At the r²SCAN with the RPA's correction level, a neutral carbon vacancy defect (VC) in TaHfC2 [R-3m, no. 166] shows a RPA-corrected E_f(V_C) of 1.38 eV.
According to HSE, HfDy2O5 [C2/c, no. 15] (remark: 4f levels left out) has a computed lowest direct bandgap of 4.96 eV.
According to r²SCAN, a (301)-oriented surface of Al3Ho2 [Fdd2, no. 43] has a surface energy σ of 1.42 J/m².
According to r²SCAN, CdPt6Nb [P4/mmm, no. 123] has a G-modulus of 87 GPa and a modulus of elasticity of 233 GPa.
At the r²SCAN+rVV10 level, Cd5Te4S [R3m, no. 160] shows an atomic volume of 32.6 Å³ per atom.
According to r²SCAN+rVV10, the (211) surface of cubic perovskite SrNbO3 [Pm-3m] has a WF of 2.97 eV.
At the GGA-PBEsol level, Sn5Rh3Y2 [Cmc21, no. 36] shows a density ρ of 8.74 g/cc, an energy above the lowest-energy combination of other phases of -15 meV per atom and a N(E_F) of 0.43 per eV per atom.
At the RPA, on RPBE's structures level, a (111)-oriented surface of Ir7Sc [Fm-3m, no. 225] shows an E_ads^RPA(CO) of -1.80 eV.
According to r²SCAN0, TcSc8Si7O28 [Cm, no. 8] (remark: the magnetic order is undecided) has a maximum magnetic moment on an individual atom of 0.51 μ_B and a μ_0M of 0.02 T.
According to r²SCAN+rVV10, MgBeSi2As4 [I-4] has a magnetization M of 0.00 Bohr magnetons per atom.
At the r²SCAN level, LaInO [P4/nmm] shows a magnetization M of 0.00 Bohr magnetons per atom.
According to r²SCAN, GaNiY [Pnma, no. 62] has an average vacancy-set energy of 1.69 eV.
According to HSE, Cu6Zn3Sn3Se4S8 [Cm] has a computed lowest direct bandgap of 0.93 eV and a computed band gap including spin-orbit coupling of 0.92 eV.
At the r²SCAN level, a (010)-oriented surface of HfNi2Ge [Cmcm, no. 63] (NSP calculation) shows a WF of 4.86 eV.
According to HSE, Lu3SbO7 [Cmcm] has a smallest HSE06 direct gap between the first and second conduction bands near the band edge (up to 5 eV) of 1.83 eV.
At the a search for hops corrected in HSE06 (with a learned potential, which alone relaxed some or all structures) level, monoclinic zirconium dioxide [P21/c, no. 14] (remark: here with no correction for the supercell's size) shows a HSE06 migration energy for three-dimensional vacancy-mediated O diffusion of 1.16 eV.